formula	symmetry	method	remark	enthalpy of formation [eV/atom]	expt.
Ag2Al3	P-3m1	RPA@r2SCAN	-	0.05	-
Nb2SiC	No. 194	HSE	doubtful: it includes the strain energy of another functional's geometry	-0.69	-
HgIn2Se4	P-42m	HSE	-	-0.58	-
Mg3LaAl8	No. 156	HSE	doubtful: it includes the strain energy of another functional's geometry	-0.16	-
Ni4Al3Ge	No. 229	PET-OMat-S (machine-learned potential)	-	-0.51	-
PdNb2Te6	No. 12	optB86b-vdW	doubtful: it includes the strain energy of another functional's geometry	-0.40	-
TaNbSiGe	No. 25	GGA-PBEsol	-	-0.32	-
stannite-type Ag2ZnGeS4	-	r2SCAN-L	doubtful: it includes the strain energy of another functional's geometry	-0.45	Ag2ZnGeS4 (phase not stated): formation enthalpy = -449.2 kJ/mol (298 K)
WTaNbMo3	No. 35	GGA-PBEsol	-	-0.07	-
V4GePN2	P-6m2	r2SCAN+rVV10	-	-0.95	-
Mn2As3P5	P1	HSE	-	0.02	-
LiTaPtHg	No. 216	rSCAN	-	-0.23	-
TiHfSi2	No. 26	optB86b-vdW	doubtful: it includes the strain energy of another functional's geometry	-0.77	-
RbBrF2	No. 166	r²SCAN	-	-1.92	-
AgGaS2	Cc	PET-OMAD-S (machine-learned potential)	-	-0.52	AgGaS2 (I-42d): formation enthalpy = -302.8 kJ/mol (298 K, EMF)
Hf3ZrO8	No. 121	MS0	-	-3.70	-